Computed values

Task: estimate the HSE result for SrMg2N2 [P-3m1, trigonal].
Answer: calculated smallest direct gap 2.96 eV